BiTeO4 [C2/c, monoclinic]; DFT-r2SCAN; permittivity at 633 nm (ε1) 4.2; permittivity at 633 nm (ε2) 0.69
BaPd2Ge2 [P4/nmm, tetragonal]; DFT-r2SCAN; permittivity at 633 nm (ε1) -9.9; permittivity at 633 nm (ε2) 10
Y2RhPt [Fm-3m, cubic]; DFT-r2SCAN; permittivity at 633 nm (ε1) -5.2; permittivity at 633 nm (ε2) 8.2
Zr2Ti5Ni2Zn [P4/mbm, tetragonal]; DFT-r2SCAN; permittivity at 633 nm (ε1) -1.3; permittivity at 633 nm (ε2) 24
Ni7Ge8 [P2/m, monoclinic]; DFT-r2SCAN; permittivity at 633 nm (ε1) -2.2; permittivity at 633 nm (ε2) 23
MgNi2P2 [I4/mmm, tetragonal]; DFT-r2SCAN; permittivity at 633 nm (ε1) 1.5; permittivity at 633 nm (ε2) 9.4
LaRhBi2 [I4/mmm, tetragonal]; r²SCAN+rVV10; permittivity at 633 nm (ε1) -2.9; permittivity at 633 nm (ε2) 13
Ca3Zn4Si4 [Immm, orthorhombic]; DFT-r2SCAN; permittivity at 633 nm (ε1) 10; permittivity at 633 nm (ε2) 14